{"compound": "YAuPb", "space_group": "F-43m", "method": "r2SCAN+rVV10", "ΔEf [eV per atom]": -0.8}
{"compound": "Ra2P2O7", "space_group": "Pnma, no. 62", "method": "r²SCAN", "ΔEf [eV per atom]": -3.0}
{"compound": "In3SnBr5", "space_group": "P2_1/m, no. 11", "method": "r2SCAN+rVV10", "ΔEf [eV per atom]": -0.7}
{"compound": "RbLaSe2", "space_group": "R-3m, no. 166", "method": "r²SCAN", "ΔEf [eV per atom]": -2.1}
{"compound": "ScVSi", "space_group": "P4/nmm, no. 129", "method": "r²SCAN", "ΔEf [eV per atom]": -0.7}
{"compound": "LaRhBi", "space_group": "Pnma, no. 62", "method": "r2SCAN+rVV10", "ΔEf [eV per atom]": -0.9}
{"compound": "LiMoO2", "space_group": "C2/m, no. 12", "method": "r2SCAN+U", "ΔEf [eV per atom]": -2.1}
{"compound": "Pt2CuZn", "space_group": "I4/mmm, no. 139", "method": "r²SCAN", "ΔEf [eV per atom]": -0.4}